| compound | symmetry | method | remark | formation energy from the elements [eV/atom] |
|---|---|---|---|---|
| ZnMnGe | P4/nmm | WC | not the ground state; doubtful: it includes the strain energy of another functional's geometry | -0.08 |
| tetragonal VGeO4 | I-4 | optB86b-vdW | doubtful: it includes the strain energy of another functional's geometry | -2.00 |
| trigonal VSn2PtSe8 (vanadium tin platinum selenide) | P3m1 | rVV10 | - | -0.36 |
| tetragonal Ir3Co4Rh intermetallic | P4mm | LDA | - | 0.05 |
| monoclinic Ca3Cd4In2 intermetallic | C2/m | r2SCAN | - | -0.45 |
| monoclinic Sc6YGaN8 (scandium yttrium gallium nitride) | C2 | PBEsol | - | -1.76 |
| tetragonal FeAu9Cu2 intermetallic | P4/mmm | PBEsol | - | 0.04 |
| tetragonal CaNb2In4 intermetallic | I4/mmm | rev-vdW-DF2 | - | -0.11 |
| cubic GaBi intermetallic | Pm-3m | MACE-MPA-0 (machine-learned potential) | - | 0.09 |
| orthorhombic CuOCl | Pna2_1 | HSE06+D3(BJ) | - | -0.24 |
| tetragonal SrLaInO4 (strontium lanthanum indium oxide) | I4mm | MACE-MPA-0 (machine-learned potential) | - | -2.65 |
| orthorhombic ScZr2As (scandium zirconium arsenide) | Cmcm | MACE-MPA-0 (machine-learned potential) | - | -0.72 |
| cubic TiVFeCo intermetallic | F-43m | PBEsol | - | -0.26 |
| orthorhombic Al4B3P7 | Imm2 | r²SCAN+rVV10 | doubtful: it includes the strain energy of another functional's geometry | -0.42 |
| cubic double perovskite TaPb2ScO6 | - | TPSS | - | -2.40 |
| rhombohedral SrPdBr6 (strontium palladium bromide) | R-3 | HSE06 | - | -1.02 |